Calculated properties

[rev-vdW-DF2] HCOOH* → CHOH* + O* on Mo(110) precovered with 5.3 Br/nm², slab area 1.12 × 10⁻¹⁴ cm² per cell (remark: this method missed its lab check on clean surfaces' barriers; the layer rearranges into a higher form than its reference, and a lower one may exist; the barrier may be too high, as the path starts above the reactants' lowest state): activation barrier from the adsorbed reactant = 0.37 eV
[rev-vdW-DF2] breakdown of SiCl2(CH3)2 already adsorbed on ruthenium (0001) into SiCl2CH3* and CH3* (remark: this method missed its lab check; the path may rise further; only an estimate, as no saddle converged; further bonds break past the saddle): activation barrier from the adsorbed reactant = 0.24 eV, energy of the transition state relative to the gas-phase reactant = -0.47 eV
[optB88-vdW//rev-vdW-DF2] elementary step AlH3* + * → AlH2* + H* on Rh(111) (remark: the same calculation in rev-vdW-DF2 missed its lab check): activation barrier from the adsorbed reactant = 0.05 eV, energy of the transition state relative to the gas-phase reactant = -3.54 eV
[RPBE//rev-vdW-DF2] reaction ring-C6* → chain-C6* on Si-terminated IrSi(011) (axes b < a < c), chain-C6: a chain of bare carbon atoms, ring-C6: a ring of bare carbon atoms: activation barrier from the adsorbed reactant = 0.83 eV